First-principles data

Hafnium at the zirconium position (HfZr) (14-fold site) in In2 N1 Zr4 [I4_1/amd, #141] (1 in 16) was studied in r2SCAN+SOC, where its near-Fermi-level density of states (DOS, window half-width ≈ 0.4 eV) equals 0.571 states/eV per atom.
Within r2SCAN, Y substituting for Sc in Sc2Ir6B [Fm-3m] (1 in 8) (remark: doubtful) is found to have a near-Fermi-level density of states (DOS, window half-width ≈ 0.4 eV) of 0.420 states/eV per atom.
A (100) film of Ba2OHI (about 12 Å thick (on the ordered crystal's own axes), with Sr for the outermost Ba) was studied in r2SCAN, where its calculated energy gap equals 3.82 eV.
Ba2 N3 P1 [P-1, #2] was studied in MACE-MPA-0+D3(BJ) (machine-learned potential), where its formation energy per atom equals -1.05 eV atom⁻¹.
RaSb2O6 [P-31m] was studied in HSEsol, where its m_e* equals 0.37 mₑ.
Within LDA, BaPd4Bi2 [P42/mnm] is found to have a near-Fermi-level density of states (DOS, window half-width ≈ 0.4 eV) of 0.574 states/eV per atom.
Within r2SCAN, the (1 1 0) surface of Ca1 Ga2 Ni1 [Cmcm, #63] (3.7 Å film) (remark: doubtful) is found to have a near-Fermi-level density of states (DOS, window half-width ≈ 0.2 eV) of 0.543 states/eV per atom.
The (1 1 0) surface of Al3 Mn1 Ni2 [P4/mmm, #123] (4.0 Å film) was studied in MACE-MPA-0 (machine-learned potential), where its γ_surf equals 1.70 J/m2.